formula & system & method & remark & result \\
\hline
silicon & (Pt(Si)–Se(Si)) defect complex, charge +1, spin 1/2, about C1 symmetry, nucleus: Si with 1 Pt at 2.32 Å and 3 Si at 2.33 to 2.41 Å, 2.32 Å from the atom with the most spin & hybrid DFT (HSE06) & sensitive to the k-mesh; rough, as it's sensitive to the k-mesh; the isotropic part lacks core polarization & ²⁹Si A-tensor principal component of least magnitude -37.5 MHz; ²⁹Si A-tensor principal component of second-largest magnitude -39.5 MHz; largest-magnitude principal value of the ²⁹Si hyperfine tensor -68.1 MHz \\
aqueous-phase H3PO4 attack that cleaves the Ti–O bond of the Ti-silicate model cluster TiF3-OSi(OH)3 & microsolvated by 3 extra waters, 1 mol/L etchant, metal binds the entering ligand first & PBE0-D3(BJ)/SMD//B3LYP-D4 & this method missed its lab check; the change with temperature is unreliable; the metal has fewer neighbors than in many solids, so may react far more easily than its film; the metal may hold too few waters; ωB97M-V's barriers on metals are below measured ones; forms with a further bridge, which can be much lower, were left out & per-bond log10 TST rate (rate in s⁻¹) for 1 M etchant at T = 80 °C 5.9; per-bond log10 TST rate (rate in s⁻¹) for 1 M etchant at T = 160 °C 7.1 \\